Calculations on ClLaMoO₄ in C2/m with DFT-r2SCAN yield an electron mass (at 10° from a) of 1.5 m_e, an electron mass (along b) of 1.7 m_e and an electron mass (at 10° from the normal to the ab plane) of 2.0 m_e.
Calculations on Br₆CuKTi in C2 with r2SCAN+rVV10 yield a mean electron effective mass of 7.60 m_e.